DFT results

Calculations on NaMgScCl6 [P-31c] with r2SCAN+rVV10 yield a C11 of 58.9 GPa, a C12 of 24.9 GPa, a C13 of 15.9 GPa, a C33 of 34.2 GPa, a C44 of 12.5 GPa and a C15 of 3.4 GPa. Calculations on Hf4AlC2S [P-6m2] with r²SCAN yield a number of 5d electrons per hafnium atom in filled states of 2.9, a mean energy of the filled hafnium 5d states measured from the Fermi level of -3.37 eV, a number of 3p electrons per aluminum atom in filled states of 2.2, a mean energy of the filled aluminum 3p states measured from the Fermi level of -2.22 eV, a number of 2p electrons per carbon atom in filled states of 3.3 and a mean energy of the filled carbon 2p states measured from the Fermi level of -3.73 eV. With r²SCAN, we obtain for Al5Cu3Ca [Cmcm, no. 63] an average QTAIM charge of Ca of 1.44 e, an average QTAIM charge of Cu of -2.35 e and an average QTAIM charge of Al of 1.12 e. With r2SCAN+U, we obtain for NiTlKF6 [P-31c, no. 163] a number of 3d electrons per nickel atom in filled states of 8.1, a VBM-referenced center of mass of the occupied Ni 3d partial DOS of -1.32 eV, a number of 2p electrons per fluorine atom in filled states of 5.7 and a VBM-referenced center of mass of the occupied F 2p partial DOS of -2.44 eV. Calculations on AlAgPdZr [F-43m, no. 216] with r²SCAN yield a number of 4d electrons per zirconium atom in filled states of 3.1, a mean energy of the filled zirconium 4d states measured from the Fermi level of -2.46 eV, a number of 4d electrons per palladium atom in filled states of 9.2, a mean energy of the filled palladium 4d states measured from the Fermi level of -3.54 eV, a number of 4d electrons per silver atom in filled states of 9.7 and a mean energy of the filled silver 4d states measured from the Fermi level of -5.69 eV. With r²SCAN, we obtain for InCuIrHf [F-43m, no. 216] a minimum Cu–In interatomic distance of 2.79 angstrom, a minimum Hf–Ir interatomic distance of 2.79 angstrom and a minimum Ir–In interatomic distance of 2.79 angstrom. With r²SCAN, we obtain for Rh2CaB2 [I4/mmm, no. 139] a g(EF) of 0.087 per eV per atom. Calculations on Ag2CuY8 [Cm, no. 8] with r²SCAN yield a mean Y Bader volume of 25.5 Å³, a mean Cu Bader volume of 33.4 Å³ and a mean Ag Bader volume of 37.4 Å³.